Simulation summary

crystal, symmetry, case, functional, remark, result
fluorinated monoclinic HfO2(001) surface with 7.6 bridging F atoms per nm², -, "Cl atom (bonded to Cl, and to Hf of the surface) of intact adsorbed Cl2, adsorption density 0.95 nm⁻²", HSE06 ΔSCF on r²SCAN+rVV10 geometries, "not checked against measurements; one of several forms of this termination; the surface is metastable, as it has a lower form; less sure, as electrons probably drifted into a level that the hole pulls down", Cl 2p3/2 binding energy shift relative to Cl bonded to Cl in gas-phase Cl2 -0.76 eV
gaseous Mo(CH3O)2Cl2, -, -, PBE0-D3(BJ)//ωB97X-D3(BJ), "the singlet is spin-contaminated, so the true gap may be twice this", S–T gap (E_singlet − E_triplet) 35.1 kJ/mol
4-layer stack of MoSi2N4 in AbBcBbA CaAbAaC AbBcBbA BcCaCcB stacking, -, "stacking notation starts at the bottom, capitals mark anions", LDA, not checked against measurements, vacuum-aligned VBM (upper-side vacuum) -5.251 eV; conduction band minimum relative to the top vacuum level -3.813 eV
amorphous phase of In-Ga-Zn-O with 2:1:1 cation stoichiometry, -, "O atom (bonded to 2 In and 1 Ga; 3.02 Å from the defect) at interstitial H (charge -1; as a hydroxyl; nearest metals Zn at 2.4 Å, Zn at 2.4 Å, Ga at 2.8 Å, In at 2.9 Å and Ga at 3.0 Å)", HSE06 on r²SCAN geometries, "such values missed their lab check; a learned potential made the glass; it may ionize in a larger cell; metals trap two of the electrons, and in HSE06 such forms are almost never as stable as charge +1", C_Q (e²qQ/h) of ¹⁷O 5.74 MHz
Si2Cl6* → 2 SiCl3* reaction on silicon-terminated Mo3Si(110) carrying a 3.0 nm⁻² PF3 precoverage, -, surface cell area 1.35 nm², harmonic transition-state theory on RPBE//rev-vdW-DF2, "the layer rearranges into a higher form than its reference, and a lower one may exist; only an estimate, as no saddle converged; may be too fast, as any rise to the separated fragments isn't counted; the reactant is unbound in this method, so this means little", log10 of the forward rate constant in s⁻¹ at 200 °C -11.6; log10 of the forward rate constant in s⁻¹ at 300 °C -7.4; log10 of the forward rate constant in s⁻¹ at 400 °C -4.4
Si, -, "complex of substitutional In and substitutional Au, charge 0, spin 1, about C3v symmetry, nucleus: In with 3 Si at 2.54 Å and 1 Au at 2.75 Å, part of the defect, 2.75 Å from the atom with the most spin", DD-PBE0 on HSE06 geometries, the ground state is unsure, Voronoi atomic spin population ρ 0.023 electrons
interstitial Co in amorphous LaAlO3, -, "q = -1, midgap Fermi level, mean over the most stable site in each supercell", r²SCAN, not checked against measurements; a learned potential made the glass, dissolution energy relative to bulk Co 4.05 eV; solution energy relative to a free Co atom -0.58 eV
polar orthorhombic (Pca21) Hf0.5Zr0.5O2 with Al on 6.25% of the cation sites and F on 3.12% of the anion sites, -, "stress-free, one quasi-random Hf15Zr15Al2O62F2 cell, single domain, axis 1 the long one and 3 along the polarization as counted from fluorite", GGA-PBEsol, not checked against measurements, "piezoelectric coefficient d33 -1.8 pm/V; piezoelectric coefficient d31 -4.8 pm/V; piezoelectric coefficient d32 -2.2 pm/V; piezoelectric coefficient d15 -5.1 pm/V; piezoelectric coefficient d24 8.0 pm/V; d33,f of a substrate-clamped film along the c axis -3.85 pm/V"
an O vacancy with added F near the interface of Al2O3 on Ge(001), -, "0.4 Å into the amorphous Al2O3 from interface 1, the upper (001) face of Ge against Al2O3", HISS, one site in one model; one charge is only metastable; includes a wider rearrangement of the stack; the same calculation in HSE06 missed its lab check, -2/-3 CTL with respect to the VBM of Ge 1.01 eV
clean AlN(10-10), -, "C atom (in C8H24N4Ta; bonded to 3 H and N; C-N 1.46 Å; one of 2 alike) of reacted Ta(NMe2)5 (split into C8H24N4Ta (on Al and N) and C2H6N (on Al)), adsorption density 0.59 nm⁻²", HSE06 ΔSCF on r²SCAN+rVV10 geometries, not checked against measurements; other products may be lower, "C 1s BE shift, ref. C bonded to 3 H and N in gaseous Ta(NMe2)5 1.48 eV"
bare TiN(100), -, "band of the rock of CH3 bonded to Si (the 3rd highest in wavenumber of 3 such; one mode per cell) at the reacting site after the step SiMe3Cl → SiMe3* + Cl*, cell area 1.2 nm²", GGA-PBEsol, such values missed their lab check in r2SCAN+rVV10; the product may have lower forms, harm. freq. 664 cm^-1
NH3 adsorbed on the (0001) surface of ruthenium precovered with 1.3 cod per nm², -, "1.59 nm² cell, cod: 1,5-cyclooctadiene", optB88-vdW//rev-vdW-DF2, the same calculation in rev-vdW-DF2 missed its lab check on clean surfaces; the clean surface's cell may differ in width, ΔΔE_ads vs. clean surface (positive = weaker binding) 0.21 eV
the transition state of the gas-phase protolysis SnCl4 + H2O2 → Sn(OOH)Cl3 + HCl, -, singlet path, ωB97X-D3(BJ), -, H···Cl separation in the nascent bond 1.46 Å; Mayer bond order of the incipient H···Cl bond 0.63
the reaction SiH4* → SiH3* + H* on Si-terminated NbSi2(10-12) precovered with 5.2 I per nm², -, 1.53 nm² cell, harmonic transition-state theory on rev-vdW-DF2, "this method missed its lab check on clean surfaces' barriers; the layer rearranges into a higher form than its reference, and a lower one may exist; an adsorbed state may be short-lived; the surface itself rearranges", "log₁₀(k_−1/s⁻¹), reverse step, per site with θ = 1 for each reacting adsorbate, T = 300 °C 6.9"
NV, P-6m2, "Cd substituting for vanadium, chemical potentials bounded by the elemental phases or spontaneous vacancy formation, competing compounds not considered", r²SCAN, not checked against measurements; a structure wasn't relaxed in its final electronic state, dissolution energy of Cd from bulk Cd (V-rich) 7.10 eV; dissolution energy of Cd from bulk Cd (N-rich) 4.39 eV
amorphous Ga-Zn oxide (Ga:Zn = 1:1), -, nearest metal to an H on metal at an O vacancy holding two H (charge +2), HSE06 ΔSCF on r²SCAN geometries, not checked against measurements; a learned potential made the glass; some sites include a lasting rearrangement of the glass, 1σ width of the Ga 2p core-level shift (CLS) distribution for the 7 sites where that species is Ga 0.21 eV
gas-phase abstraction reaction of Ti(CH3)Cl3 with SiCl3 to give Ti(CH3)Cl2 and SiCl4, -, -, PBE0-D3(BJ)//ωB97X-D3(BJ), the same calculation in ωB97M-V missed its lab check on activation energies, "Δ‡H at 298 K (doublet PES, referenced to separated reactants) -3.3 kJ/mol"
clean m-ZrO2(-111), -, "N atom (bonded to 2 C and Si) of intact adsorbed SiH2(NEt2)2, adsorption density 0.75 nm⁻²", r²SCAN+rVV10, -, internuclear distance of the nitrogen-carbon bond 1.46 Å; internuclear distance of the nitrogen-silicon bond 1.73 Å; height h above the top non-H atom of the adsorbate-free slab 2.4 Å
V_Si(H)_3 complex in the near-interface region of Si4O5N2 on Si(001), -, "d_int = 1.0 Å (in Si, from interface #1)", HSE, one site in one model; not checked against measurements, "defect passivation energy with chemical potentials set by H2 molecules (Fermi energy at Si midgap, negative if exothermic) -1.82 eV"
Si-N bond breaking by H2O in the water-solvated SiF3-N(CH3)2 cluster model of SiCN, -, "associative pathway in pure water, 3 extra explicit H2O", ωB97M-V/SMD//B3LYP-D4, this method missed its lab check; ωB97M-V's Si-N barriers are far below those from measured etch rates, ΔG‡ at 25 °C (maximum rise in G from the reactants or any prior minimum) 43.8 kJ/mol; log10 of the per-bond transition state theory rate in s⁻¹ at 25 °C in pure H2O 5.1
Ni(EtCp) adsorbed on Ni/Si-terminated NiSi(111) precovered with 1.3 (EtCp) per nm², -, 1.54 nm² cell, rev-vdW-DF2, -, sum of net atomic Bader charges over the adsorbate -0.34 e; adsorption-induced work function change -0.12 eV; highest harmonic vibrational frequency of the adsorbate 3178 cm^-1
cubic O3Sc2, -, "complex of the Sc vacancy and N substituting for O, defect charge 0, C1 point symmetry", PBEsol at r²SCAN's lattice, -, N-O bond distance at the defect site 1.251 Å
"monoclinic HfO2, space group P21/c, with Ca on 6.25% and Ta on 12.5% of cation sites", -, "fully relaxed Hf26Ta4Ca2O64 supercell, one special quasi-random structure", r²SCAN+rVV10, -, Bader charge of Ta (average) 3.02 e; Bader charge of Hf (average) 2.72 e; Bader charge of Ca (average) 1.57 e; Bader charge of O (average) -1.34 e
(0001) face of beta-Si3N4 carrying 6.0 NH2 sites and 6.0 NH sites per nm², -, "band of the symmetric Si-N stretch of NH bonded to two Si (mixed with the motion of the slab's own bonds; bend of SiH bonded to two Cl and N; one mode per cell) at the reacting site after the step N-H* + SiHCl3 → N-SiHCl2* + HCl, cell area 1.5 nm²", rev-vdW-DF2, the product may have lower forms, average length of the stretching bonds 1.735 Å